Computed values

| compound | symmetry | system | functional | biaxial modulus (at small strain) [GPa] |
|---|---|---|---|---|
| ZnO | P63mc | wurtzite structure, in biaxial tension in (10-10), equal strains in the plane, free along its normal | r²SCAN | 190 |